Relaxed structures from a DFT study of the reaction OH* + MeOH → OMe* + H2O (surface group's replacement) on hydroxylated hexagonal La2O3(0001), with 10.0 OH per nm²

They can include metastable forms and reference structures, such as a clean host or a free molecule. Learned potentials proposed many of the starting structures, and made any amorphous part.

A slab (CH16La36O61), relaxed in r2SCAN+rVV10 with the first 45 atoms held:
114
Lattice="11.7859 0 0 -5.893 10.2069 0 0 0 27.5" pbc="T T F"
O 1.963 1.134 6
O 5.891 1.134 6
O 9.82 1.134 6
O -0.001 4.536 6
O 3.927 4.536 6
O 7.856 4.536 6
O -1.966 7.938 6
O 1.963 7.938 6
O 5.891 7.938 6
La -0.001 2.267 6.603
La 3.928 2.267 6.603
La 7.856 2.267 6.603
La -1.965 5.67 6.603
La 1.963 5.67 6.603
La 5.892 5.67 6.603
La -3.93 9.072 6.603
La -0.001 9.072 6.603
La 3.928 9.072 6.603
O 3.926 0 8.106
O 7.855 0 8.106
O 11.784 0 8.106
O 1.962 3.402 8.106
O 5.891 3.402 8.106
O 9.82 3.402 8.106
O -0.002 6.805 8.106
O 3.926 6.805 8.106
O 7.855 6.805 8.106
La 1.96 1.131 9.585
La 5.888 1.131 9.585
La 9.817 1.131 9.585
La -0.005 4.533 9.585
La 3.924 4.533 9.585
La 7.853 4.533 9.585
La -1.969 7.936 9.585
La 1.96 7.936 9.585
La 5.888 7.936 9.585
O -0.004 2.265 10.241
O 3.924 2.265 10.241
O 7.853 2.265 10.241
O -1.968 5.668 10.241
O 1.96 5.668 10.241
O 5.889 5.668 10.241
O -3.933 9.07 10.241
O -0.004 9.07 10.241
O 3.924 9.07 10.241
O 5.875 1.059 12.015
O 1.884 1.155 12.044
O 9.897 1.177 12.043
O 5.888 7.931 11.961
O 3.971 4.57 12.11
O 7.784 4.562 12.085
O -1.904 7.876 12.105
O 1.94 7.92 12.13
O -0.006 4.551 12.246
La 3.891 2.221 12.683
La 7.858 2.21 12.69
La -2.063 5.635 12.741
La 2.034 5.651 12.74
La 5.889 5.775 12.726
La -3.947 9.057 12.726
La -0.008 9.086 12.669
La 3.991 9.112 12.744
La -0.001 2.253 12.809
O 5.838 2.796 14.21
O 6.085 9.865 14.239
O 2.407 3.2 14.313
O 9.216 3.241 14.339
O -4.015 7.09 14.279
O 4.045 7.282 14.304
O 3.667 0.123 14.356
O 8.161 0.25 14.405
H 5.872 3.666 14.685
O 0.045 8.713 15.018
O -1.614 5.849 15.109
O 1.713 5.859 15.105
O 5.844 5.206 15.241
O -0.096 2.337 15.45
La 1.889 1.158 15.638
La 5.905 7.778 15.731
La 5.845 0.814 15.782
La 3.666 4.611 15.824
La 8.077 4.734 15.778
La 9.595 1.433 15.909
La -1.967 7.988 15.944
La 2.109 8.036 15.881
La 0.026 4.623 16.134
O 4.007 2.303 16.669
O 7.36 2.549 16.729
O -4.098 9.249 16.788
O 4.383 9.455 16.767
O 3.923 6.656 17.208
O -3.787 6.573 17.342
O 0.074 6.898 17.29
O -1.911 3.657 17.383
O 1.675 9.966 17.379
O -1.199 9.732 17.548
H 3.866 2.214 17.617
H 3.933 9.328 17.611
H 7.47 2.305 17.655
O 1.982 4.203 17.72
H -4.048 8.969 17.706
H 0.978 9.819 18.032
H -1.916 10.172 18.015
H -0.027 7.331 18.143
O 1.728 1.747 18.236
H 1.829 2.763 18.19
H 3.96 6.661 18.167
H 9.585 3.771 18.291
H -3.741 6.528 18.3
H 1.958 4.919 18.361
H 0.171 0.463 18.585
H -0.241 2.181 18.745
C 0.535 1.431 18.937
H 0.714 1.374 20.017

A slab (CH16La36O61), relaxed in r2SCAN+rVV10 with the first 45 atoms held:
114
Lattice="11.7859 0 0 -5.893 10.2069 0 0 0 27.5" pbc="T T F"
O 1.963 1.134 6
O 5.891 1.134 6
O 9.82 1.134 6
O -0.001 4.536 6
O 3.927 4.536 6
O 7.856 4.536 6
O -1.966 7.938 6
O 1.963 7.938 6
O 5.891 7.938 6
La -0.001 2.267 6.603
La 3.928 2.267 6.603
La 7.856 2.267 6.603
La -1.965 5.67 6.603
La 1.963 5.67 6.603
La 5.892 5.67 6.603
La -3.93 9.072 6.603
La -0.001 9.072 6.603
La 3.928 9.072 6.603
O 3.926 0 8.106
O 7.855 0 8.106
O 11.784 0 8.106
O 1.962 3.402 8.106
O 5.891 3.402 8.106
O 9.82 3.402 8.106
O -0.002 6.805 8.106
O 3.926 6.805 8.106
O 7.855 6.805 8.106
La 1.96 1.131 9.585
La 5.888 1.131 9.585
La 9.817 1.131 9.585
La -0.005 4.533 9.585
La 3.924 4.533 9.585
La 7.853 4.533 9.585
La -1.969 7.936 9.585
La 1.96 7.936 9.585
La 5.888 7.936 9.585
O -0.004 2.265 10.241
O 3.924 2.265 10.241
O 7.853 2.265 10.241
O -1.968 5.668 10.241
O 1.96 5.668 10.241
O 5.889 5.668 10.241
O -3.933 9.07 10.241
O -0.004 9.07 10.241
O 3.924 9.07 10.241
O 5.907 1.058 12.012
O 1.883 1.177 12.047
O 9.891 1.158 12.05
O 5.893 7.934 11.958
O 4.004 4.556 12.076
O 7.809 4.572 12.107
O -1.958 7.922 12.135
O 1.883 7.872 12.102
O -0.006 4.556 12.255
La 3.927 2.21 12.694
La 7.886 2.226 12.684
La 2.066 5.632 12.735
La 5.887 5.779 12.731
La 3.929 9.049 12.713
La -4.004 9.111 12.748
La -0.005 9.087 12.677
La -0.003 2.26 12.801
La -2.047 5.651 12.752
O 5.953 2.781 14.22
O 3.998 7.068 14.237
O 2.59 3.248 14.339
O 9.373 3.214 14.322
O -4.065 7.327 14.333
O 5.634 9.836 14.258
O 8.084 0.09 14.352
O 3.623 0.253 14.425
H 5.912 3.658 14.683
O -0.086 8.686 15.024
O 1.587 5.848 15.09
O -1.76 5.865 15.124
O 5.95 5.2 15.229
O 0.118 2.326 15.397
La 9.918 1.138 15.606
La 5.832 7.785 15.748
La 5.953 0.805 15.797
La 3.704 4.752 15.776
La 2.216 1.447 15.929
La 8.104 4.577 15.872
La -2.15 8.036 15.89
La 1.968 7.985 15.901
La -0.046 4.604 16.088
O 7.81 2.254 16.671
O 4.461 2.584 16.728
O -4.44 9.472 16.74
O 4.057 9.242 16.833
O 7.843 6.667 17.23
O 3.824 6.526 17.308
O -0.038 6.916 17.306
O 1.897 3.661 17.365
O -1.737 10.029 17.374
O 1.3 9.749 17.525
H 7.941 1.953 17.579
H -4.057 9.312 17.609
H 4.348 2.447 17.674
O -1.943 4.224 17.733
H 3.594 9.469 17.65
H 0.598 9.272 17.985
H 3.869 7.029 18.123
O 10.163 1.746 18.167
H 10.029 2.754 18.167
H 7.757 6.646 18.187
H 2.174 3.892 18.256
H 0.002 6.944 18.266
H -1.469 10.097 18.294
H -1.983 4.92 18.394
H -0.189 0.387 18.67
H 0.369 2.077 18.679
C -0.47 1.412 18.922
H -0.67 1.474 19.998

A slab (CH16La36O61), relaxed in r2SCAN+rVV10 with the first 45 atoms held:
114
Lattice="11.7859 0 0 -5.893 10.2069 0 0 0 27.5" pbc="T T F"
O 1.963 1.134 6
O 5.891 1.134 6
O 9.82 1.134 6
O -0.001 4.536 6
O 3.927 4.536 6
O 7.856 4.536 6
O -1.966 7.938 6
O 1.963 7.938 6
O 5.891 7.938 6
La -0.001 2.267 6.603
La 3.928 2.267 6.603
La 7.856 2.267 6.603
La -1.965 5.67 6.603
La 1.963 5.67 6.603
La 5.892 5.67 6.603
La -3.93 9.072 6.603
La -0.001 9.072 6.603
La 3.928 9.072 6.603
O 3.926 0 8.106
O 7.855 0 8.106
O 11.784 0 8.106
O 1.962 3.402 8.106
O 5.891 3.402 8.106
O 9.82 3.402 8.106
O -0.002 6.805 8.106
O 3.926 6.805 8.106
O 7.855 6.805 8.106
La 1.96 1.131 9.585
La 5.888 1.131 9.585
La 9.817 1.131 9.585
La -0.005 4.533 9.585
La 3.924 4.533 9.585
La 7.853 4.533 9.585
La -1.969 7.936 9.585
La 1.96 7.936 9.585
La 5.888 7.936 9.585
O -0.004 2.265 10.241
O 3.924 2.265 10.241
O 7.853 2.265 10.241
O -1.968 5.668 10.241
O 1.96 5.668 10.241
O 5.889 5.668 10.241
O -3.933 9.07 10.241
O -0.004 9.07 10.241
O 3.924 9.07 10.241
O 5.882 1.048 12.016
O 1.89 1.161 12.038
O 5.883 7.933 11.963
O 9.889 1.173 12.05
O 3.97 4.571 12.103
O 7.78 4.573 12.078
O -1.912 7.882 12.122
O 1.942 7.91 12.133
O 0.003 4.558 12.25
La 3.904 2.216 12.673
La 7.858 2.224 12.691
La -2.059 5.626 12.747
La 5.885 5.776 12.727
La -3.963 9.078 12.739
La -0.002 9.073 12.66
La -0.003 2.246 12.807
La 2.041 5.648 12.752
La 3.992 9.11 12.751
O 5.844 2.795 14.198
O 6.03 9.867 14.219
O 2.488 3.18 14.326
O 9.208 3.284 14.316
O -4.033 7.146 14.301
O 4.043 7.266 14.312
O 3.644 0.149 14.411
O 8.123 0.278 14.448
H 5.881 3.662 14.677
O 0.044 8.688 15.005
O 1.733 5.81 15.143
O -1.647 5.874 15.114
O 5.851 5.201 15.238
O -0.077 2.358 15.36
La 5.889 0.801 15.739
La 1.943 1.29 15.713
La 5.903 7.812 15.718
La 3.684 4.589 15.849
La 8.077 4.74 15.801
La 9.651 1.456 15.889
La -2.001 8.024 15.903
La 2.095 7.992 15.915
La -0.005 4.638 16.183
O 4.163 2.271 16.705
O 7.397 2.503 16.699
O 4.232 9.379 16.68
O -4.151 9.412 16.905
O 3.891 6.593 17.261
O -3.857 6.707 17.305
O 0.067 6.894 17.278
O 1.848 3.561 17.403
O -1.946 3.745 17.366
O -1.192 9.687 17.549
H 7.573 2.382 17.64
H 4.078 9.245 17.62
O 1.49 9.791 17.566
H 4.076 2.241 17.662
H -4.084 8.82 17.663
H 0.627 9.651 17.998
H -1.938 10.086 18.003
H -0.023 7.291 18.148
H 8.23 0.471 18.23
H 9.57 3.308 18.179
H 8.032 6.488 18.236
H 3.86 6.628 18.221
H 1.976 3.505 18.352
O 8.968 1.176 18.555
H 10.8 0.711 19.399
C 9.727 0.608 19.601
H 3.608 9.746 19.718
H 9.509 1.096 20.557

A slab (CH16La36O61), relaxed in r2SCAN+rVV10 with the first 45 atoms held:
114
Lattice="11.7859 0 0 -5.893 10.2069 0 0 0 27.5" pbc="T T F"
O 1.963 1.134 6
O 5.892 1.134 6
O 9.82 1.134 6
O -0.001 4.536 6
O 3.927 4.536 6
O 7.856 4.536 6
O -1.966 7.938 6
O 1.963 7.938 6
O 5.892 7.938 6
La -0.001 2.267 6.603
La 3.928 2.267 6.603
La 7.856 2.267 6.603
La -1.965 5.67 6.603
La 1.963 5.67 6.603
La 5.892 5.67 6.603
La -3.93 9.072 6.603
La -0.001 9.072 6.603
La 3.928 9.072 6.603
O 3.926 0 8.106
O 7.855 0 8.106
O 11.784 0 8.106
O 1.962 3.402 8.106
O 5.891 3.402 8.106
O 9.82 3.402 8.106
O -0.002 6.805 8.106
O 3.926 6.805 8.106
O 7.855 6.805 8.106
La 1.96 1.131 9.585
La 5.888 1.131 9.585
La 9.817 1.131 9.585
La -0.005 4.533 9.585
La 3.924 4.533 9.585
La 7.853 4.533 9.585
La -1.969 7.936 9.585
La 1.96 7.936 9.585
La 5.888 7.936 9.585
O -0.004 2.265 10.241
O 3.924 2.265 10.241
O 7.853 2.265 10.241
O -1.968 5.668 10.241
O 1.96 5.668 10.241
O 5.889 5.668 10.241
O -3.933 9.07 10.241
O -0.004 9.07 10.241
O 3.924 9.07 10.241
O 5.882 1.049 12.014
O 1.89 1.161 12.039
O 9.889 1.173 12.048
O 5.883 7.933 11.961
O 3.971 4.569 12.101
O 7.781 4.573 12.078
O -1.914 7.883 12.121
O 1.939 7.91 12.135
O 0.004 4.558 12.248
La 3.905 2.215 12.673
La 7.859 2.223 12.69
La -2.058 5.627 12.746
La 5.885 5.777 12.727
La -3.965 9.078 12.739
La -0.003 9.074 12.66
La -0.004 2.247 12.807
La 2.043 5.648 12.751
La 3.991 9.11 12.753
O 5.847 2.792 14.2
O 6.019 9.866 14.219
O 2.491 3.177 14.329
O 9.216 3.281 14.312
O -4.037 7.145 14.298
O 4.043 7.26 14.307
O 3.645 0.148 14.412
O 8.124 0.277 14.444
H 5.881 3.66 14.678
O 0.044 8.688 15.005
O 1.732 5.807 15.141
O -1.648 5.875 15.112
O 5.852 5.199 15.237
O -0.072 2.357 15.359
La 5.894 0.798 15.744
La 1.949 1.293 15.717
La 5.902 7.809 15.719
La 3.686 4.588 15.849
La 8.078 4.737 15.797
La 9.658 1.452 15.883
La -2.001 8.024 15.905
La 2.092 7.988 15.912
La -0.005 4.638 16.179
O 4.167 2.27 16.709
O 7.405 2.5 16.698
O 4.231 9.379 16.683
O -4.149 9.405 16.899
O 3.894 6.592 17.259
O -3.858 6.7 17.303
O 0.067 6.893 17.275
O 1.85 3.564 17.404
O -1.943 3.748 17.364
H 7.586 2.368 17.637
H 4.037 9.236 17.614
O -1.186 9.684 17.551
O 1.506 9.784 17.569
H 4.071 2.252 17.666
H -4.083 8.822 17.664
H 0.643 9.646 18.001
H -1.926 10.092 18.008
H -0.02 7.296 18.143
H 9.558 3.312 18.173
H 8.031 6.484 18.234
H 3.862 6.625 18.218
H 8.271 0.461 18.253
H 1.952 3.507 18.357
O 8.981 1.19 18.561
H 4.521 10.137 19.416
C 9.706 0.73 19.68
H 10.288 1.556 20.095
H 9.039 0.353 20.462

A slab (CH14La36O60), relaxed in r2SCAN+rVV10 with the first 45 atoms held:
111
Lattice="11.7859 0 0 -5.893 10.2069 0 0 0 27.5" pbc="T T F"
O 1.963 1.134 6
O 5.891 1.134 6
O 9.82 1.134 6
O -0.001 4.536 6
O 3.927 4.536 6
O 7.856 4.536 6
O -1.966 7.938 6
O 1.963 7.938 6
O 5.891 7.938 6
La -0.001 2.267 6.603
La 3.928 2.267 6.603
La 7.856 2.267 6.603
La -1.965 5.67 6.603
La 1.963 5.67 6.603
La 5.892 5.67 6.603
La -3.93 9.072 6.603
La -0.001 9.072 6.603
La 3.928 9.072 6.603
O 3.926 0 8.106
O 7.855 0 8.106
O 11.784 0 8.106
O 1.962 3.402 8.106
O 5.891 3.402 8.106
O 9.82 3.402 8.106
O -0.002 6.805 8.106
O 3.926 6.805 8.106
O 7.855 6.805 8.106
La 1.96 1.131 9.585
La 5.888 1.131 9.585
La 9.817 1.131 9.585
La -0.005 4.533 9.585
La 3.924 4.533 9.585
La 7.853 4.533 9.585
La -1.969 7.936 9.585
La 1.96 7.936 9.585
La 5.888 7.936 9.585
O -0.004 2.265 10.241
O 3.924 2.265 10.241
O 7.853 2.265 10.241
O -1.968 5.668 10.241
O 1.96 5.668 10.241
O 5.889 5.668 10.241
O -3.933 9.07 10.241
O -0.004 9.07 10.241
O 3.924 9.07 10.241
O 5.896 1.046 12.017
O 1.888 1.176 12.043
O 9.886 1.163 12.044
O 5.896 7.932 11.964
O 4 4.569 12.085
O 7.806 4.575 12.1
O -1.952 7.902 12.136
O 1.902 7.882 12.117
O -0.01 4.565 12.269
La 3.925 2.218 12.684
La 7.87 2.221 12.673
La 2.06 5.639 12.744
La 5.889 5.78 12.737
La -0.011 9.07 12.666
La 3.953 9.074 12.739
La -0.003 2.25 12.79
La -2.055 5.642 12.769
La -3.995 9.109 12.753
O 5.931 2.786 14.203
O 9.287 3.204 14.323
O 4.03 7.121 14.275
O 5.718 9.851 14.252
O 8.123 0.135 14.393
O 3.628 0.243 14.403
O 2.603 3.247 14.351
O -4.04 7.326 14.355
H 5.914 3.658 14.674
O -0.062 8.658 15.013
O 1.648 5.857 15.108
O 5.955 5.194 15.241
O -1.761 5.809 15.173
O 0.106 2.34 15.311
La 5.916 0.785 15.742
La 9.856 1.288 15.682
La 3.721 4.731 15.798
La 5.85 7.822 15.753
La 2.166 1.418 15.868
La 8.101 4.555 15.91
La -2.124 8.003 15.918
La 2.01 8.011 15.906
La -0.003 4.607 16.133
O 7.638 2.258 16.742
O 4.397 2.505 16.711
O -4.325 9.425 16.795
O 4.152 9.382 16.863
O 3.846 6.606 17.28
O 7.903 6.608 17.291
O -0.004 6.893 17.304
O -1.777 3.525 17.386
O 1.913 3.607 17.371
O -1.537 9.916 17.389
O 1.388 9.791 17.518
H 7.679 1.76 17.57
H 4.315 2.445 17.668
H -4.171 9.205 17.719
H 3.66 9.382 17.693
H 0.622 9.442 17.99
H 3.872 6.876 18.2
H 9.667 3.289 18.251
H 2.1 3.681 18.309
H 7.892 6.599 18.251
H -0.003 7.013 18.257
C 4.027 0.086 18.678
H 3.17 0.794 18.722
H 4.862 0.584 19.204
H -2.16 9.436 19.31

A slab (CH14La36O60), relaxed in r2SCAN+rVV10 with the first 45 atoms held:
111
Lattice="11.7859 0 0 -5.893 10.2069 0 0 0 27.5" pbc="T T F"
O 1.963 1.134 6
O 5.891 1.134 6
O 9.82 1.134 6
O -0.001 4.536 6
O 3.927 4.536 6
O 7.856 4.536 6
O -1.966 7.938 6
O 1.963 7.938 6
O 5.891 7.938 6
La -0.001 2.267 6.603
La 3.928 2.267 6.603
La 7.856 2.267 6.603
La -1.965 5.67 6.603
La 1.963 5.67 6.603
La 5.892 5.67 6.603
La -3.93 9.072 6.603
La -0.001 9.072 6.603
La 3.928 9.072 6.603
O 3.926 0 8.106
O 7.855 0 8.106
O 11.784 0 8.106
O 1.962 3.402 8.106
O 5.891 3.402 8.106
O 9.82 3.402 8.106
O -0.002 6.805 8.106
O 3.926 6.805 8.106
O 7.855 6.805 8.106
La 1.96 1.131 9.585
La 5.888 1.131 9.585
La 9.817 1.131 9.585
La -0.005 4.533 9.585
La 3.924 4.533 9.585
La 7.853 4.533 9.585
La -1.969 7.936 9.585
La 1.96 7.936 9.585
La 5.888 7.936 9.585
O -0.004 2.265 10.241
O 3.924 2.265 10.241
O 7.853 2.265 10.241
O -1.968 5.668 10.241
O 1.96 5.668 10.241
O 5.889 5.668 10.241
O -3.933 9.07 10.241
O -0.004 9.07 10.241
O 3.924 9.07 10.241
O 5.892 1.048 12.013
O 1.89 1.171 12.043
O 9.886 1.168 12.041
O 5.892 7.928 11.959
O 3.992 4.569 12.088
O 7.8 4.576 12.094
O -1.941 7.898 12.128
O 1.912 7.891 12.122
O -0.008 4.564 12.262
La 3.92 2.217 12.68
La 7.866 2.221 12.676
La 2.054 5.641 12.745
La 5.889 5.78 12.735
La -0.01 9.071 12.664
La 3.969 9.088 12.743
La -0.003 2.247 12.792
La -2.057 5.643 12.763
La -3.992 9.099 12.756
O 5.909 2.789 14.2
O 5.817 9.848 14.223
O 2.558 3.233 14.335
O 9.263 3.225 14.322
O 4.031 7.165 14.287
O -4.037 7.259 14.338
O 3.631 0.223 14.407
O 8.133 0.173 14.398
H 5.902 3.657 14.677
O -0.034 8.667 15.009
O 1.671 5.845 15.116
O 5.919 5.196 15.242
O -1.727 5.831 15.159
O 0.041 2.344 15.32
La 5.907 0.787 15.748
La 9.784 1.341 15.74
La 5.865 7.822 15.747
La 2.095 1.395 15.815
La 3.707 4.695 15.81
La 8.089 4.618 15.872
La -2.088 8.01 15.928
La 2.04 8.012 15.894
La -0.003 4.618 16.14
O 7.564 2.344 16.729
O 4.326 2.438 16.701
O -4.255 9.402 16.794
O 4.21 9.397 16.832
O 3.857 6.608 17.265
O 7.919 6.616 17.301
O 0.019 6.885 17.297
O -1.817 3.546 17.379
O 1.892 3.58 17.37
O -1.416 9.834 17.465
O 1.475 9.818 17.484
H 7.635 1.925 17.595
H 4.217 2.384 17.656
H -4.143 9.164 17.719
H 3.715 9.372 17.66
H 0.697 9.521 17.974
H 3.867 6.817 18.202
H 0.014 7.099 18.234
H 9.651 3.4 18.273
H 2.06 3.598 18.315
H 7.913 6.596 18.261
C 4.063 0.074 18.706
H 3.14 0.693 18.664
H 4.826 0.693 19.213
H -2.062 9.454 19.4

A slab (CH14La36O60), relaxed in r2SCAN+rVV10 with the first 45 atoms held:
111
Lattice="11.7859 0 0 -5.893 10.2069 0 0 0 27.5" pbc="T T F"
O 1.963 1.134 6
O 5.891 1.134 6
O 9.82 1.134 6
O -0.001 4.536 6
O 3.927 4.536 6
O 7.856 4.536 6
O -1.966 7.938 6
O 1.963 7.938 6
O 5.891 7.938 6
La -0.001 2.267 6.603
La 3.928 2.267 6.603
La 7.856 2.267 6.603
La -1.965 5.67 6.603
La 1.963 5.67 6.603
La 5.892 5.67 6.603
La -3.93 9.072 6.603
La -0.001 9.072 6.603
La 3.928 9.072 6.603
O 3.926 0 8.106
O 7.855 0 8.106
O 11.784 0 8.106
O 1.962 3.402 8.106
O 5.891 3.402 8.106
O 9.82 3.402 8.106
O -0.002 6.805 8.106
O 3.926 6.805 8.106
O 7.855 6.805 8.106
La 1.96 1.131 9.585
La 5.888 1.131 9.585
La 9.817 1.131 9.585
La -0.005 4.533 9.585
La 3.924 4.533 9.585
La 7.853 4.533 9.585
La -1.969 7.936 9.585
La 1.96 7.936 9.585
La 5.888 7.936 9.585
O -0.004 2.265 10.241
O 3.924 2.265 10.241
O 7.853 2.265 10.241
O -1.968 5.668 10.241
O 1.96 5.668 10.241
O 5.889 5.668 10.241
O -3.933 9.07 10.241
O -0.004 9.07 10.241
O 3.924 9.07 10.241
O 5.895 1.046 12.014
O 1.89 1.174 12.044
O 9.885 1.164 12.041
O 5.895 7.931 11.961
O 3.997 4.569 12.084
O 7.803 4.576 12.098
O -1.949 7.901 12.132
O 1.905 7.885 12.12
O -0.009 4.565 12.266
La 3.924 2.218 12.683
La 7.869 2.22 12.674
La 2.059 5.639 12.744
La 5.888 5.781 12.736
La -0.012 9.071 12.665
La 3.959 9.079 12.739
La -0.003 2.249 12.791
La -2.056 5.642 12.766
La -3.996 9.106 12.754
O 5.926 2.785 14.203
O 5.753 9.852 14.239
O 2.59 3.244 14.345
O 9.281 3.21 14.321
O 4.029 7.137 14.279
O -4.039 7.303 14.349
O 8.128 0.147 14.396
O 3.632 0.238 14.404
H 5.909 3.658 14.675
O -0.052 8.661 15.011
O 1.657 5.852 15.111
O 5.941 5.194 15.239
O -1.75 5.815 15.168
O 0.085 2.342 15.312
La 5.915 0.784 15.748
La 9.835 1.306 15.701
La 2.145 1.411 15.849
La 3.717 4.719 15.805
La 5.856 7.822 15.751
La 8.096 4.575 15.895
La -2.11 8.004 15.922
La 2.022 8.012 15.897
La -0.003 4.611 16.135
O 7.615 2.286 16.737
O 4.373 2.48 16.709
O -4.299 9.418 16.793
O 4.173 9.387 16.854
O 3.853 6.607 17.275
O 7.904 6.61 17.291
O 0.005 6.888 17.299
O -1.793 3.535 17.384
O 1.906 3.595 17.37
O -1.494 9.881 17.42
O 1.426 9.799 17.508
H 7.672 1.818 17.58
H 4.278 2.427 17.665
H -4.156 9.197 17.718
H 3.665 9.387 17.675
H 0.658 9.469 17.992
H 3.876 6.876 18.196
H 0.006 7.041 18.247
H 9.664 3.329 18.261
H 2.084 3.648 18.312
H 7.89 6.6 18.252
C 4.051 0.098 18.689
H 3.143 0.739 18.705
H 4.85 0.687 19.177
H -2.063 9.466 19.373

A slab (CH14La36O60), relaxed in r2SCAN+rVV10 with the first 45 atoms held:
111
Lattice="11.7859 0 0 -5.893 10.2069 0 0 0 27.5" pbc="T T F"
O 1.963 1.134 6
O 5.892 1.134 6
O 9.82 1.134 6
O -0.001 4.536 6
O 3.927 4.536 6
O 7.856 4.536 6
O -1.966 7.938 6
O 1.963 7.938 6
O 5.892 7.938 6
La -0.001 2.267 6.603
La 3.928 2.267 6.603
La 7.856 2.267 6.603
La -1.965 5.67 6.603
La 1.963 5.67 6.603
La 5.892 5.67 6.603
La -3.93 9.072 6.603
La -0.001 9.072 6.603
La 3.928 9.072 6.603
O 3.926 0 8.106
O 7.855 0 8.106
O 11.784 0 8.106
O 1.962 3.402 8.106
O 5.891 3.402 8.106
O 9.82 3.402 8.106
O -0.002 6.805 8.106
O 3.926 6.805 8.106
O 7.855 6.805 8.106
La 1.96 1.131 9.585
La 5.888 1.131 9.585
La 9.817 1.131 9.585
La -0.005 4.533 9.585
La 3.924 4.533 9.585
La 7.853 4.533 9.585
La -1.969 7.936 9.585
La 1.96 7.936 9.585
La 5.888 7.936 9.585
O -0.004 2.265 10.241
O 3.924 2.265 10.241
O 7.853 2.265 10.241
O -1.968 5.668 10.241
O 1.96 5.668 10.241
O 5.889 5.668 10.241
O -3.933 9.07 10.241
O -0.004 9.07 10.241
O 3.924 9.07 10.241
O 5.895 1.047 12.014
O 1.889 1.175 12.043
O 9.885 1.163 12.04
O 5.895 7.93 11.961
O 3.998 4.569 12.083
O 7.805 4.576 12.098
O -1.949 7.902 12.132
O 1.904 7.885 12.12
O -0.008 4.566 12.266
La 3.923 2.218 12.683
La 7.87 2.22 12.673
La 2.059 5.639 12.744
La 5.889 5.78 12.736
La -0.011 9.071 12.665
La 3.957 9.078 12.74
La -0.004 2.249 12.791
La -2.055 5.643 12.766
La -3.996 9.107 12.754
O 5.927 2.787 14.202
O 5.747 9.851 14.239
O 2.593 3.245 14.347
O 9.284 3.207 14.321
O 4.028 7.133 14.277
O 8.129 0.146 14.393
O 3.631 0.241 14.402
O -4.04 7.308 14.351
H 5.908 3.658 14.675
O -0.056 8.661 15.011
O 1.653 5.852 15.111
O 5.943 5.195 15.241
O -1.753 5.813 15.168
O 0.089 2.34 15.314
La 5.914 0.785 15.745
La 9.838 1.302 15.698
La 5.855 7.821 15.749
La 3.716 4.723 15.806
La 2.15 1.413 15.852
La 8.096 4.569 15.896
La -2.112 8.001 15.925
La 2.018 8.01 15.899
La -0.005 4.609 16.135
O 7.618 2.281 16.739
O 4.377 2.487 16.708
O -4.299 9.416 16.792
O 4.17 9.385 16.855
O 3.85 6.608 17.278
O 7.906 6.607 17.292
O 0.001 6.889 17.299
O -1.791 3.533 17.384
O 1.906 3.6 17.37
O -1.491 9.896 17.41
O 1.422 9.798 17.508
H 7.672 1.798 17.575
H 4.299 2.427 17.665
H -4.173 9.203 17.721
H 3.667 9.382 17.678
H 0.651 9.474 17.991
H 3.876 6.882 18.197
H 0.004 7.037 18.248
H 9.656 3.321 18.256
H 2.087 3.65 18.311
H 7.896 6.592 18.253
C 4.008 0.04 18.688
H 3.222 0.827 18.704
H 4.842 0.431 19.299
H -2.308 9.397 19.253

A slab (CH14La36O60), relaxed in r2SCAN+rVV10 with the first 45 atoms held:
111
Lattice="11.7859 0 0 -5.893 10.2069 0 0 0 27.5" pbc="T T F"
O 1.963 1.134 6
O 5.892 1.134 6
O 9.82 1.134 6
O -0.001 4.536 6
O 3.927 4.536 6
O 7.856 4.536 6
O -1.966 7.938 6
O 1.963 7.938 6
O 5.892 7.938 6
La -0.001 2.267 6.603
La 3.928 2.267 6.603
La 7.856 2.267 6.603
La -1.965 5.67 6.603
La 1.963 5.67 6.603
La 5.892 5.67 6.603
La -3.93 9.072 6.603
La -0.001 9.072 6.603
La 3.928 9.072 6.603
O 3.926 0 8.106
O 7.855 0 8.106
O 11.784 0 8.106
O 1.962 3.402 8.106
O 5.891 3.402 8.106
O 9.82 3.402 8.106
O -0.002 6.805 8.106
O 3.926 6.805 8.106
O 7.855 6.805 8.106
La 1.96 1.131 9.585
La 5.888 1.131 9.585
La 9.817 1.131 9.585
La -0.005 4.533 9.585
La 3.924 4.533 9.585
La 7.853 4.533 9.585
La -1.969 7.936 9.585
La 1.96 7.936 9.585
La 5.888 7.936 9.585
O -0.004 2.265 10.241
O 3.924 2.265 10.241
O 7.853 2.265 10.241
O -1.968 5.668 10.241
O 1.96 5.668 10.241
O 5.889 5.668 10.241
O -3.933 9.07 10.241
O -0.004 9.07 10.241
O 3.924 9.07 10.241
O 5.896 1.046 12.015
O 1.889 1.175 12.044
O 9.885 1.164 12.039
O 5.895 7.931 11.961
O 3.997 4.569 12.082
O 7.804 4.575 12.099
O -1.95 7.902 12.13
O 1.904 7.885 12.12
O -0.009 4.565 12.266
La 3.924 2.218 12.683
La 7.87 2.22 12.673
La 2.059 5.638 12.745
La 5.888 5.781 12.735
La -0.012 9.07 12.665
La 3.958 9.078 12.74
La -0.005 2.249 12.791
La -2.055 5.644 12.765
La -3.996 9.106 12.754
O 5.927 2.788 14.202
O 5.748 9.85 14.241
O 2.592 3.246 14.345
O 9.287 3.207 14.319
O 4.029 7.134 14.276
O -4.039 7.304 14.35
O 8.131 0.145 14.395
O 3.634 0.242 14.402
H 5.908 3.659 14.675
O -0.053 8.661 15.01
O 1.655 5.853 15.112
O 5.942 5.196 15.238
O -1.749 5.815 15.165
O 0.089 2.34 15.312
La 5.916 0.785 15.745
La 9.838 1.303 15.701
La 5.855 7.821 15.749
La 2.149 1.412 15.85
La 3.717 4.721 15.806
La 8.097 4.574 15.889
La -2.109 8.001 15.927
La 2.021 8.012 15.895
La -0.003 4.609 16.134
O 7.614 2.289 16.732
O 4.377 2.483 16.709
O -4.295 9.416 16.792
O 4.172 9.385 16.856
O 3.856 6.606 17.274
O 7.909 6.604 17.291
O -0.003 6.887 17.3
O -1.793 3.528 17.381
O 1.906 3.596 17.369
O -1.486 9.885 17.421
O 1.425 9.796 17.506
H 7.672 1.833 17.582
H 4.286 2.428 17.665
H -4.166 9.196 17.72
H 3.66 9.387 17.674
H 0.652 9.472 17.985
H 3.877 6.885 18.192
H -0.004 7.045 18.248
H 9.667 3.328 18.261
H 2.088 3.642 18.311
H 7.898 6.577 18.251
C 4.032 0.092 18.686
H 3.145 0.764 18.684
H 4.833 0.646 19.209
H -2.132 9.457 19.348
